With DFT-PBEsol, we obtain for KTlI2 (P-3m1, #164) a ΔE_f of -1.16 eV/atom. With DFT (r2SCAN), we obtain for GeHf5N8 (Pm) (remark: doubtful: it includes the strain energy of another functional's geometry) a ΔE_f of -1.42 eV/atom. With DFT-PBE, we obtain for HgSbSe2 (R-3m, #166) a ΔE_f of -0.14 eV/atom. Calculations on ordered Si0.5Ge0.5 (Imm2, #44) with DFT-PBE yield a ΔE_f of 0.02 eV/atom. With SevenNet-l3i5 (machine-learned potential), we obtain for FeCo2Pd (P2/m, #10) a ΔE_f of 0.06 eV/atom. With vdW-DF, we obtain for Ag2VNbO6 (Fm-3m, #225) (remark: doubtful: it includes the strain energy of another functional's geometry) a ΔE_f of -1.87 eV/atom. With PET-MAD-S 1.6 (machine-learned potential), we obtain for LaPdGa3 (I-4m2, #119) a ΔE_f of -0.78 eV/atom. Calculations on Ca2Pb3Sn3 (P-4m2) with r2SCAN+D3(BJ) (remark: doubtful: it includes the strain energy of another functional's geometry) yield a ΔE_f of -0.41 eV/atom. Calculations on BaPbZr2O6 (I-42m, #121) with DFT (LDA) (remark: doubtful: it includes the strain energy of another functional's geometry) yield a ΔE_f of -3.26 eV/atom. Calculations on PdIrCo4Pt2 (P2/m) with MACE-MPA-0 (machine-learned potential) yield a ΔE_f of 0.03 eV/atom. Calculations on YScAlN3 (P3m1, #156) with DFT-PBE yield a ΔE_f of -1.46 eV/atom. With DFT (r2SCAN), we obtain for SrCaHf2O6 (P4mm, #99) (remark: doubtful) a ΔE_f of -3.66 eV/atom.